First-principles data

hexagonal Al1 Au1 Nb1 (space group P-6m2)
functional: r2SCAN
worst-axis resistivity scaling figure of merit ρ<sub>0</sub> × λ: 19.0 ×10⁻¹⁶ Ω m²

Y4RhSe2 (space group Cmcm)
functional: r2SCAN+rVV10
worst-axis resistivity scaling figure of merit ρ<sub>0</sub> × λ: 53.8 ×10⁻¹⁶ Ω m²
spin polarisation of the current: 21 %

BaSrInGa (space group Amm2)
functional: r2SCAN
worst-axis resistivity scaling figure of merit ρ<sub>0</sub> × λ: 133 ×10⁻¹⁶ Ω m²

tetragonal Mn1 Rh4 Ru1 (space group P4/mmm)
functional: r2SCAN
worst-axis resistivity scaling figure of merit ρ<sub>0</sub> × λ: 29.1 ×10⁻¹⁶ Ω m²

orthorhombic Ir1 Si1 Sr1 (space group Cmce)
functional: r2SCAN
worst-axis resistivity scaling figure of merit ρ<sub>0</sub> × λ: 292 ×10⁻¹⁶ Ω m²

monoclinic Ga3 Mg2 Pd2 (space group C2/m)
functional: r2SCAN
worst-axis resistivity scaling figure of merit ρ<sub>0</sub> × λ: 23.8 ×10⁻¹⁶ Ω m²

orthorhombic Pt2 Rh3 V3 (space group Pmmm)
functional: r2SCAN
worst-axis resistivity scaling figure of merit ρ<sub>0</sub> × λ: 19.1 ×10⁻¹⁶ Ω m²

orthorhombic Au1 Ni3 Y4 (space group Pmm2)
functional: r2SCAN
worst-axis resistivity scaling figure of merit ρ<sub>0</sub> × λ: 37.0 ×10⁻¹⁶ Ω m²

monoclinic Au1 Ca8 Ga2 (space group C2/m)
functional: r2SCAN
worst-axis resistivity scaling figure of merit ρ<sub>0</sub> × λ: 65.0 ×10⁻¹⁶ Ω m²

LaPd4Ge (space group Cmmm)
functional: r2SCAN
worst-axis resistivity scaling figure of merit ρ<sub>0</sub> × λ: 24.2 ×10⁻¹⁶ Ω m²

trigonal Al3 Fe8 Hf1 (space group P3m1)
functional: r2SCAN
worst-axis resistivity scaling figure of merit ρ<sub>0</sub> × λ: 57.6 ×10⁻¹⁶ Ω m²

tetragonal Cr1 V7 (space group I4/mmm)
functional: r2SCAN
worst-axis resistivity scaling figure of merit ρ<sub>0</sub> × λ: 7.10 ×10⁻¹⁶ Ω m²

orthorhombic Ga3 Rh1 Y4 (space group Pmm2)
functional: r2SCAN
worst-axis resistivity scaling figure of merit ρ<sub>0</sub> × λ: 61.7 ×10⁻¹⁶ Ω m²
spin polarisation of the current: 1 %

Ca8RhAg2 (space group C2/m)
functional: r2SCAN
worst-axis resistivity scaling figure of merit ρ<sub>0</sub> × λ: 24.7 ×10⁻¹⁶ Ω m²

hexagonal S2 Sn1 Zr1 (space group P6<sub>3</sub>/mmc)
functional: r2SCAN
worst-axis resistivity scaling figure of merit ρ<sub>0</sub> × λ: 60.5 ×10⁻¹⁶ Ω m²
spin polarisation of the current: 6 %

CaIn6Ga (space group P4/mmm)
functional: r2SCAN
worst-axis resistivity scaling figure of merit ρ<sub>0</sub> × λ: 12.4 ×10⁻¹⁶ Ω m²

tetragonal Ba3 O7 Ta2 (space group I4/mmm)
functional: r2SCAN
worst-axis resistivity scaling figure of merit ρ<sub>0</sub> × λ: 145 ×10⁻¹⁶ Ω m²

orthorhombic Ba1 In5 Rh2 (space group Immm)
functional: r2SCAN
worst-axis resistivity scaling figure of merit ρ<sub>0</sub> × λ: 22.4 ×10⁻¹⁶ Ω m²

orthorhombic Ag5 Ba6 Mg1 (space group Cmmm)
functional: r2SCAN
worst-axis resistivity scaling figure of merit ρ<sub>0</sub> × λ: 20.6 ×10⁻¹⁶ Ω m²

TaOs3Be8 (space group P3m1)
functional: r2SCAN
worst-axis resistivity scaling figure of merit ρ<sub>0</sub> × λ: 36.7 ×10⁻¹⁶ Ω m²

tetragonal Ga5 Zn1 (space group P4/mmm)
functional: r2SCAN
worst-axis resistivity scaling figure of merit ρ<sub>0</sub> × λ: 7.96 ×10⁻¹⁶ Ω m²

tetragonal Cu4 Sc1 Ti1 Zn2 (space group P4/mmm)
functional: r2SCAN
worst-axis resistivity scaling figure of merit ρ<sub>0</sub> × λ: 13.8 ×10⁻¹⁶ Ω m²

tetragonal Au1 Cu3 Mg4 (space group P4/mmm)
functional: r2SCAN
worst-axis resistivity scaling figure of merit ρ<sub>0</sub> × λ: 9.58 ×10⁻¹⁶ Ω m²

orthorhombic Al3 Cu1 Rh2 (space group Cmmm)
functional: r2SCAN
worst-axis resistivity scaling figure of merit ρ<sub>0</sub> × λ: 15.7 ×10⁻¹⁶ Ω m²

orthorhombic In2 Ir1 Sn1 (space group Cmcm)
functional: r2SCAN
worst-axis resistivity scaling figure of merit ρ<sub>0</sub> × λ: 23.9 ×10⁻¹⁶ Ω m²

Y2RhGe2 (space group P4/mbm)
functional: r2SCAN
worst-axis resistivity scaling figure of merit ρ<sub>0</sub> × λ: 22.2 ×10⁻¹⁶ Ω m²

monoclinic Ba1 Ca1 Pd1 (space group P2<sub>1</sub>/m)
functional: r2SCAN
worst-axis resistivity scaling figure of merit ρ<sub>0</sub> × λ: 76.0 ×10⁻¹⁶ Ω m²

orthorhombic Co5 Ni2 Pt1 (space group Pmmn)
functional: r2SCAN
worst-axis resistivity scaling figure of merit ρ<sub>0</sub> × λ: 12.4 ×10⁻¹⁶ Ω m²
spin polarisation of the current: 73 %

tetragonal Ca1 Ge2 Pt2 (space group P4/nmm)
functional: r2SCAN
worst-axis resistivity scaling figure of merit ρ<sub>0</sub> × λ: 94.4 ×10⁻¹⁶ Ω m²

tetragonal Mn1 Pt2 (space group I4<sub>1</sub>/amd)
functional: r2SCAN
worst-axis resistivity scaling figure of merit ρ<sub>0</sub> × λ: 55.3 ×10⁻¹⁶ Ω m²

tetragonal Ga1 Ir2 Li4 Si1 (space group P-4m2)
functional: r2SCAN
worst-axis resistivity scaling figure of merit ρ<sub>0</sub> × λ: 11.6 ×10⁻¹⁶ Ω m²

monoclinic Mg1 Rh1 Sc3 (space group C2/m)
functional: r2SCAN
worst-axis resistivity scaling figure of merit ρ<sub>0</sub> × λ: 26.8 ×10⁻¹⁶ Ω m²
spin polarisation of the current: 1 %